- ordered SrBr0.25Cl1.75 in P-43m: r2SCAN highest zone-centre vibration of the computed cell 203.9 cm⁻¹, energy of mixing from SrCl2 and SrBr2 in the Fm-3m structure 7.016 meV/atom
- LaAuMn2 in R3m: r2SCAN (remark: not the ground state) volume 23.5 Å³ per atom
- TiNb2Sn in Ama2: SevenNet-0 (machine-learned potential) energy of formation -0.26 eV per atom
- niobium(IV) fluoride (NbF4) in I4/mmm, +2% [100] uniaxial strain, lateral dimensions fixed: PBEsol+DMFT theoretical band gap 0.79 eV
- ordered RhCd0.5Zn1.5 in Cmmm: HSE06 density of states within about 0.2 eV of the Fermi level 0.287 states/eV per atom
- BeCdSi2As4 in I-4: PBEsol mean electron mass 0.24 electron masses
- ZnPbF6 in R-3: LDA energy of formation -2.22 eV per atom
- NaTlZnS2 in C2/m, on the lattice of NaTlCdS2: PBEsol lowest optical phonon at the zone centre (negative if imaginary) 32.90 cm⁻¹